| compound | space group | case | theory | energy relative to the unstrained structure [meV atom⁻¹] | average of the two in-plane principal stresses (tension taken as positive) [GPa] |
|---|---|---|---|---|---|
| ScInAlGaN$_{4}$ | Imma | -1.6% biaxial strain in the (010) plane | PET-OMat-S (machine-learned potential) | 7.507 | -7.100 |